At the HSE06 level, a film with its surfaces parallel to the (110) planes of RhPt2Al3 (about 8 Å thick) shows a density of states within about 0.2 eV of the Fermi level of 0.279 states/eV per atom.
According to LAK, a neutral zinc vacancy defect (VZn) (next to 3 Se and 1 Te) in rhombohedral Cd3Zn2Se4Te (space group No. 160) (40-atom cell, from the pure elements) (remark: doubtful: it includes the strain energy of another functional's geometry) has a formation energy of 2.64 eV.
At the r2SCAN level, a neutral sulfur vacancy defect (VS) in hexagonal Y2TeS (space group No. 194) (32-atom cell) shows a mean outward shift of the defect site's first shell of neighbours of 0.011 Å and a largest shift of a host atom of 0.043 Å.
At the vdW-DF-cx level, monoclinic Y2OBr2 (space group No. 12) shows a computed band gap of 0.00 eV.
At the r2SCAN level, orthorhombic WCo2Pt (space group No. 63) (remark: doubtful: a missing or small moment may come from starting with too little spin, or none) shows a formation energy of -0.03 eV per atom.
According to r2SCAN, monoclinic Fe3Co6NiPd5 (space group No. 8) (remark: doubtful: it includes the strain energy of another functional's geometry) has a formation energy of 0.07 eV per atom.
At the SCAN+rVV10 level, a neutral aluminum-on-platinum antisite defect (AlPt) in tetragonal Rh2PtAl (space group No. 119) (32-atom cell) shows a density of states within about 0.4 eV of the Fermi level of 0.805 states/eV per atom.
At the HSE06 level, Cs2TlTiCl6 (space group R-3) shows a computed gap between filled and empty levels of 2.714 eV and a largest spin moment on one atom of 0.882 μB.
At the r2SCAN+D3(BJ) level, a neutral Pd vacancy in PdHF6 (space group C2/m) (32-atom cell) shows a mean outward shift of the defect site's first shell of neighbours of -0.150 Å and a largest shift of a host atom of 0.640 Å.
At the HSE06 level, the (100) surface plane of monoclinic Pd6Cu2Ge (space group No. 12) (8.0 Å film) (remark: doubtful) shows a density of states within about 0.2 eV of the Fermi level of 0.287 states/eV per atom.
At the r2SCAN level, a germanium dopant on an aluminum site (GeAl) in cubic Zn7Al (space group No. 225) (1 in 4) shows a substitution energy of 0.59 eV.
At the r2SCAN level, tetragonal Sc2PdCu2 (space group No. 127) shows a formation energy of -0.43 eV per atom.